We ran rev-vdW-DF2//r2SCAN+rVV10 on the reaction Zr(NMe2)3* + F* → Zr vacancy + ZrF(NMe2)3(g) at a top Zr atom (originally bonded to 6 F) on glassy ZrF₄ (1.39 nm² surface cell) (remark: not checked against measurements; a state may be metastable; one site of one small amorphous model) and found that its energy to desorb the etch product is 2.79 eV.

We ran rev-vdW-DF2//r2SCAN+rVV10 on the reaction Al(OH)2* + F* → Al vacancy + AlF(OH)2(g) at a top Al atom (originally bonded to 5 F) on α-AlF3(01-12) at its fivefold site (1.92 nm² cell) (remark: not checked against measurements) and found that its energy to desorb the etch product is 5.43 eV.